free-standing (111) slab of nonpolar orthorhombic (Pbcn) Hf0.5Zr0.5O2 with 5 cation layers, indices in the a, b, c = 4.9, 5.7, 5.2 Å setting, Hf/Zr alternating plane by plane, after adsorption of 4 H2O per side per 48 Å² cell / LDA on r2SCAN+rVV10 geometries (remark: the same calculation in r2SCAN+rVV10 missed its lab check) / γ_surf (mean of both faces, relative to the crystal and free H2O at 0 K): -0.69 J/m2 / ΔE per adsorbed H2O with respect to the clean film (negative when adsorption is favored): -1.656 eV
freestanding HfO2 membrane with (001) faces and 6 cation layers, derived from the monoclinic P21/c polymorph, surface substitution 3 O → 2 N, coverage 1 per 26 Å² on each side / PBEsol on r2SCAN+rVV10 geometries (remark: not checked against measurements) / γ_surf (mean of both faces, relative to the crystal and free NH3 and H2O at 0 K): 4.70 J/m2 / energy measured from bulk monoclinic (P21/c) and reservoirs of free NH3 and H2O at 0 K: 1287.9 meV per cation / energy of the substituted film plus released H2O minus that of the bare film plus consumed NH3, per 3 O replaced by 2 N: 4.931 eV / magnitude of the vacuum potential step across the slab: 0.00 eV
free-standing (110) film of 10 cation layers cut from zinc blende (F-43m) ZnO, bare slab, Miller indices for a 4.5 × 4.5 × 4.5 Å cell / LDA on r2SCAN+rVV10 geometries (remark: not checked against measurements) / γ_surf (mean of both faces): 1.20 J/m2 / relative energy (bulk P63mc wurtzite taken as zero): 231.9 meV per cation / energy of the crystal that it was cut from relative to the bulk wurtzite (P63mc) phase: 13.2 meV per cation / magnitude of the vacuum potential step across the slab: 0.00 eV
a free-standing (110) film of 8 cation layers cut from monoclinic (P21/c) ZrO2, bare / PBEsol on r2SCAN+rVV10 geometries (remark: not checked against measurements) / γ_surf (mean of both faces): 1.37 J/m2 / energy above the bulk monoclinic (P21/c) polymorph: 412.7 meV per cation / magnitude of the vacuum potential step across the slab: 0.00 eV
Ta [No. 229], (3 2 -1)-oriented surface, vicinal to (110), no surface reconstruction / GGA-PBEsol (remark: not checked against measurements) / γ_surf: 2.87 J/m2
a free-standing (001) film of 12 cation layers cut from rutile (P42/mnm) TiO2, bare / LDA on r2SCAN+rVV10 geometries (remark: not checked against measurements) / γ_surf (mean of both faces): 1.61 J/m2 / magnitude of the vacuum potential step across the slab: 0.01 eV